Simulation summary

We ran r2SCAN+rVV10 on the etch step I(g) → I (on the site's own Ge), with none of the surface's bonds parted (the first reaction of I• near the Ge-Ge back bond of (*Ge)3GeI) on mono-H-terminated Ge(111), one H per top-layer Ge (cell area 1.25 nm²) (remark: its electronic state is in doubt; the saddle may be that of another motion) and found that its Ge-I distance at the transition state (a bond that the reaction forms) is 3.09 Å and its lower bound on the transition state's imaginary frequency is 29 cm-1.